| formula | space group | case | theory | remark | result | measured |
|---|---|---|---|---|---|---|
| pyrite-type cobalt ditelluride | - | (110) slab, film 4.4 angstroms in thickness | GGA-PBE | - | E_surf 0.56 J/m² | - |
| Zr2Ti3 | Cm | Ta substituting for Ti (site 2 of 6), 1 in 18 | GGA-PBEsol | - | substitution energy E_sub 0.24 eV | - |
| KMo3Te3 | P63/m, No. 176 | (0001) slab, film 4.6 angstroms in thickness | GGA-PBE | doubtful: it includes the strain energy of another functional's geometry | E_surf 0.81 J/m² | - |
| MgTa2O6 | P42/mnm | (001) surface, 4.6 Å film | GGA-PBE | doubtful: it includes the strain energy of another functional's geometry | E_surf 2.49 J/m² | - |
| MgCd2SeTe2 | P3m1, No. 156 | (11-20) slab, film 4.5 angstroms in thickness | GGA-PBEsol | - | calculated bandgap energy 2.29 eV | - |
| cubic aluminum monophosphide | - | (110) slab, film 15.5 angstroms in thickness | GGA-PBE | - | E_surf 0.90 J/m² | - |
| InF3 (indium trifluoride) | R-3c, No. 167 | (11-20) slab, film 13.5 angstroms in thickness | MACE-MPA-0 (machine-learned potential) | - | E_surf 0.69 J/m² | - |
| Y2PtZn | P4/mmm, No. 123 | aluminum-for-zinc substitution (Al_{Zn}), 1/8 substitution | PET-OMat-S (machine-learned potential) | - | substitution energy E_sub -0.04 eV | - |
| IrBi2 | P21/c, No. 14 | - | PET-OMat-S (machine-learned potential) | - | V/N 25.8 Å³/atom | - |
| MgZnO2 | P-4m2, No. 115 | neutral zinc vacancy (V_{Zn}), 32 atoms per supercell, pure elements as reference | rev-vdW-DF2 | doubtful: it includes the strain energy of another functional's geometry | formation energy 6.14 eV | - |
| Y2CSe | R-3m | (11-20) surface, 3.7 Å film | GGA-PBEsol | - | E_surf 1.14 J/m² | - |
| In3GaSe4 | Pm, No. 6 | two-dimensional (2D) nanosheet, N = 2 layers | HSE03 | - | calculated bandgap energy 1.59 eV | - |
| orthorhombic CaCl2 | Pnnm | (010) surface, 19.2 Å film | GGA-PBEsol | - | ionization potential (IP) 7.83 eV | - |
| Bi2Sb2Se3Te3 | Pm, No. 6 | - | PBE+D3(BJ) | - | V/N 29.9 Å³/atom | - |
| TiVSe2Te2 | Pm | sheet, 1 layer | DFT-LDA | - | average DOS within approximately ±0.2 eV of the Fermi level 0.662 states/eV per atom; spin polarization ratio near the Fermi energy 34.23 %; largest local magnetic moment (spin contribution) 0.956 Bohr magnetons | - |
| Al5InWO12 | P1, No. 1 | - | GGA-PBEsol | - | electron effective mass 2.82 m₀ | - |
| LaAuIn | P-62m | - | GGA-PBEsol | - | average DOS within approximately ±0.4 eV of the Fermi level 0.552 states/eV per atom | - |
| Cd2Al5 | I4/mmm | Ga substituting for Cd, 1 in 10 | GGA-PBEsol | - | lattice constant a 2.919 angstrom; lattice constant c 29.23 angstrom; average of the 12 shortest interatomic distances from the doping site 2.948 angstrom; lattice volume change on a per-atom basis -0.783 % | - |
| InAl5N6 | P3m1, No. 156 | carbon-for-nitrogen substitution (C_{N}) (site 4 of 6), 16.7% C-doped | DFT-LDA | doubtful | net magnetic moment of the simulation cell (spin only) 0.210 Bohr magnetons; largest local magnetic moment (spin contribution) 0.101 Bohr magnetons | - |
| TiPtSi | Pnma, No. 62 | - | r2SCAN meta-GGA | - | calculated bandgap energy 0.00 eV | - |
| In3AlP4 | Cm, No. 8 | (010) slab, film 4.1 angstroms in thickness | GGA-PBE | - | avg. NN distance rNN 2.418 angstrom; distance between the top and bottom atomic planes of the slab 2.848 angstrom; closest atom–atom distance 2.309 angstrom | - |
| NiSi (nickel monosilicide) | Pmmn, No. 59 | zinc-for-nickel substitution (Zn_{Ni}), 1/16 substitution | DFT-LDA | doubtful: it includes the strain energy of another functional's geometry | substitution energy E_sub 2.44 eV | - |
| zinc blende ZnS | F-43m, No. 216 | - | GGA-PBE | - | Hill shear modulus 33.74 GPa; E_VRH 87.18 GPa; stiffness matrix element C11 98.37 GPa; stiffness matrix element C12 55.48 GPa; stiffness matrix element C44 45.73 GPa; VRH Poisson's ratio 0.292 | shear modulus = 31.5 GPa (sphalerite, 298 K), Young's modulus = 74 GPa (polycrystal, standard CVD), C11 = 99.8 GPa (cubic (-43m), single crystal), C12 = 65 GPa (cubic, single crystal), C44 = 44.8 GPa (zincblende), Poisson's ratio = 0.28 (Cleartran grade) |
| ScInN2 | I41/amd, No. 141 | (001) slab, film 6.8 angstroms in thickness | DFT-LDA | - | CBM depth below vacuum 4.14 eV | - |